Calculated properties

Formula	System	Theory	Remark	Result
O/Rh(111) (fcc Rh) at 14.0 O atoms/nm² after random deposition and annealing	averaged over 2 independent structures, in-plane cell area 100 Å²	r2SCAN	some of the deposited atoms didn't stay	mean interatomic distance of bonded Rh–O pairs linking added atoms and substrate 1.99 Å
fcc Rh(100) under a thin melt-quenched SiO2 layer deposited with about 4 extra O atoms per nm²	43×10¹⁴ atoms/cm² in the layer, 2-sample average, 116 Å² lateral cell	r2SCAN	a learned potential made the layer	mean interatomic distance of bonded Rh–O pairs linking added atoms and substrate 2.08 Å; mean interatomic distance of bonded Rh–Si pairs linking added atoms and substrate 2.84 Å